Ca₂PtCu (Amm2, #38) / r2SCAN meta-GGA / resistivity times mean free path along worst axis 33.6 ×10⁻¹⁶ Ω m²
RhSn4S8 (R-3m) / r2SCAN meta-GGA / site moments (Rh) 0.35 μB
MnVI₄ (P2/m, #10) / r2SCAN+U+rVV10 / hole density of states mass 7.4 m_e / effective density of valence states at 300 K 5e+20 per cm³ / distance to the next valence band of its spin 0.00 eV
C₂₀H₂₀N₂O₆ (P-1, #2) / r2SCAN+rVV10 / mean Bader basin volume (C) 9.2 Å³ / mean Bader basin volume (H) 5.4 Å³ / mean Bader basin volume (O) 15.7 Å³ / mean Bader basin volume (N) 13.4 Å³
Sr₂MnNbO₆ (C2/c, #15) / r2SCAN+U / field gradient Vzz (Sr) 3.46 ×10²¹ V/m² / field gradient's asymmetry (Sr) 0.90 / quadrupole coupling size (Sr) 25.5 MHz / highest NQR line (Sr) 3.96 MHz / field gradient Vzz (Mn) -4.03 ×10²¹ V/m² / field gradient's asymmetry (Mn) 0.33
Co2Sn3 (P63/mmc) / r2SCAN meta-GGA / permittivity at 633 nm (ε1) 1.2 / permittivity at 633 nm (ε2) 22
WAlSi (Fdd2, #43) / r2SCAN meta-GGA / resistivity times mean free path along worst axis 19.5 ×10⁻¹⁶ Ω m²
YPSe₂S₂ (P-1, #2) / r2SCAN+rVV10 / elastic constant (C45) 0.0 GPa / elastic constant (C46) -2.7 GPa / elastic constant (C56) -3.2 GPa
Tb₅Mn₂O₁₂ (C2/m, #12) / r2SCAN+U / volume 13 Å³/atom
Mg2Ag2Bi (P4/mbm) / r2SCAN meta-GGA / volume 21 Å³/atom
BaAs (Immm) / r2SCAN+rVV10 / mean Bader basin volume (Ba) 31.6 Å³ / mean Bader basin volume (As) 43.3 Å³
C₆H₂₆As₂Mn₃N₈S₆ (P-1, #2) / r2SCAN+rVV10 / energy above hull 116 meV/atom / cohesive energy 3.82 eV/atom / density 2.21 g/cm³
CaIrZn₂ (Cmcm, #63) / r2SCAN meta-GGA / electrons per atom (filled shells, Ir 5d) 8.8 / band centre from the Fermi level (filled shells, Ir 5d) -2.25 eV / electrons per atom (filled shells, Zn 3d) 10 / band centre from the Fermi level (filled shells, Zn 3d) -7.21 eV
GdBiOSe₂ (P4/nmm, #129) / r2SCAN+rVV10 / electron effective mass 0.20 m_e
Sc₃Pt₂ (P-3m1, #164) / r2SCAN meta-GGA / elastic constant (C11) 176 GPa / elastic constant (C12) 84.8 GPa / elastic constant (C13) 89.7 GPa / elastic constant (C33) 175 GPa / elastic constant (C44) 60.3 GPa / elastic constant (C14) -15.1 GPa
Rb₂LiYF₆ (Fm-3m, #225) / r2SCAN meta-GGA / mean Bader basin volume (Rb) 23.6 Å³ / mean Bader basin volume (Li) 3.2 Å³ / mean Bader basin volume (Y) 11.9 Å³ / mean Bader basin volume (F) 15.5 Å³
SrRhGa₄Ge₂ (P4/mmm, #123) / r2SCAN meta-GGA / states at the Fermi level 0.23 per eV per atom
ScRh₄Al₃ (P4/mmm, #123) / r2SCAN meta-GGA / shear modulus 97.4 GPa / Young's modulus 251 GPa / Poisson ratio 0.29 / density 7.98 g/cm³ / hydrostatic bulk modulus 196 GPa / universal anisotropy index 0.09
La₄Ag₃In (R-3m, #166) / r2SCAN meta-GGA / wavelength (dip in reflectance) 630 nm / reflectance (dip in reflectance) 52 %
NiSCl (Pmmn, #59) / r2SCAN+rVV10 / magnetic moment 0.0 μB/atom
LaCrTeO₆ (P-31c, #163) / r2SCAN+U / electrons per atom (filled shells, La 5d) 1.0 / band centre from the valence band top (filled shells, La 5d) -3.66 eV / electrons per atom (filled shells, La 4f) 0.2 / band centre from the valence band top (filled shells, La 4f) -2.53 eV / electrons per atom (filled shells, Cr 3d) 4.1 / band centre from the valence band top (filled shells, Cr 3d) -1.87 eV
ordered Cs₀.₅Li₀.₅BCl₄ (R-3, #148) / r2SCAN+rVV10 / volume 23 Å³/atom
Na₃VO₄·3H₂O (R3, #146) / r2SCAN shifted to the HSE06 gap / onset of direct absorption at 1 per μm 5.73 eV / calculated onset above band gap 0.02 eV / onset of direct absorption at 10 per μm 5.76 eV / direct absorption at 589 nm 0.00 per μm / efficiency of an ideal solar cell 0.5 μm thick by direct absorption 0.0 %
ordered SrTe₀.₅Se₀.₅ (P4/mmm, #123) / r2SCAN+rVV10 / field gradient Vzz (Te) 0.073 ×10²¹ V/m² / field gradient's asymmetry (Te) 0.00 / field gradient Vzz (Se) -0.016 ×10²¹ V/m² / field gradient's asymmetry (Se) 0.00
CeH₂Cl₆ (C2/c, #15) / r2SCAN with spin–orbit coupling / valence spin splitting 0.00 meV / valence spin splitting coefficient α 0.00 eV Å / conduction spin splitting 0.00 meV / conduction spin splitting coefficient α 0.00 eV Å
TlV2Cl6 (C2/m) / r2SCAN+U+rVV10 / mean Bader charge (Tl) 0.80 e / mean Bader charge (V) 1.63 e / mean Bader charge (Cl) -0.68 e
Nd2Co2SiC (Immm) / r2SCAN meta-GGA / mean Bader basin volume (Nd) 20.5 Å³ / mean Bader basin volume (Co) 16.0 Å³ / mean Bader basin volume (Si) 20.6 Å³ / mean Bader basin volume (C) 12.8 Å³
RbNbOBr4 (C2) / r2SCAN+rVV10 / calculated band gap 2.2 eV
YTiRuSi2 (I-4m2) / r2SCAN meta-GGA / electrons per atom (filled shells, Si 3p) 3.0 / band centre from the Fermi level (filled shells, Si 3p) -3.17 eV
In₃S₄ (R-3m, #166) / r2SCAN+rVV10 / nearest neighbours (In–S) 2.52 Å
RbIF₆ (R-3, #148) / HSE06 hybrid DFT / calculated band gap 5.2 eV
CuRhIrS4 (Imma) / r2SCAN meta-GGA / permittivity at 633 nm (ε1) 13 / permittivity at 633 nm (ε2) 6.8